Calculations on Y6Ru5Au (Immm) with r2SCAN yield an imaginary part of the interband dielectric function at 3 eV of 10 and an imaginary part of the interband dielectric function at 5 eV of 8.4.

With r2SCAN, we obtain for K3Na3HgF8 (R-3m) a valence-band separation Ev1 − Ev2 of 0.00 eV.